We ran r2SCAN0+D4 on alpha-quartz SiO<sub>2</sub>(0001) surface (16.3 Å thick film) and found that its electron affinity (EA) is 3.58 eV. Experimentally, SiO2 (amorphous) has an electron affinity of 0.9 eV (298 K).